Simulation summary

* reaction MoCp(CO)2(NO)* + O* → MoCp(CO)(NO)* + CO2* on Mo(111): harmonic transition-state theory on r2SCAN+rVV10//rev-vdW-DF2 (remark: the same calculation in rev-vdW-DF2 missed its lab check on barriers; a much lower path may exist; the path's real top is probably higher; only an estimate, as no saddle converged) log10 of the backward rate constant in s⁻¹ (300 °C, per site at unit coverages) -8.5
* the reaction ZrCp2Cl* + Al(CH3)3Cl* → Zr(CH3)Cp2Cl* + Al(CH3)2Cl* on Al-terminated D023-ZrAl3(110): harmonic transition-state theory on RPBE//rev-vdW-DF2 (remark: only an estimate, as no saddle converged) log10 of the backward rate constant in s⁻¹ (300 °C, per site at unit coverages) 3.2